First-principles data

elementary step MoOCl₃* + * → MoOCl₂* + Cl* on Mo₅Si₃(110) with Si termination
functional: harmonic transition-state theory on rev-vdW-DF2
remark: this method missed its lab check on barriers; the barrier may be too low, as DFT didn't follow the whole path
log10 kb (s⁻¹ per site, unit coverages) at 300 °C: 5.0
log₁₀ of the surface reaction probability per collision from the gas phase at 300 °C: 0.0

the reaction Ru(EtCp)* + O* → Ru(cyclo[C(CHCH3)CHCHCHCH])* + OH* on Ru(0001)
functional: harmonic transition-state theory on RPBE//rev-vdW-DF2
remark: an adsorbate's ring lies on the surface, and has nearly left its metal; the barrier may be too low, as DFT didn't follow the whole path
log10 kb (s⁻¹ per site, unit coverages) at 300 °C: 13.1

reaction HCl* → Cl* + H* on Ru/Si-terminated CsCl-type RuSi(110) precovered with 8.2 Cl per nm², periodic surface cell of 0.97 square nanometres
functional: harmonic transition-state theory on r2SCAN+rVV10//rev-vdW-DF2
remark: the same calculation in rev-vdW-DF2 missed its lab check on clean surfaces' barriers; the surface itself rearranges; the layer rearranges into a higher form than its reference, and a lower one may exist; the layer rearranges into a lower form than its reference; the layer has a lower arrangement that the search missed; the search may have missed a lower arrangement of the layer
log10 kb (s⁻¹ per site, unit coverages) at 300 °C: 9.5

W(110) surface reaction step WO₂Cl₂(s) + Si(CH₃)₃(s) → WO₂Cl(s) + SiCl(CH₃)₃(s), with (s) denoting an adsorbed surface species
functional: harmonic transition-state theory on rev-vdW-DF2
remark: this method missed its lab check on barriers; an earlier saddle may be higher
log10 kb (s⁻¹ per site, unit coverages) at 300 °C: 4.8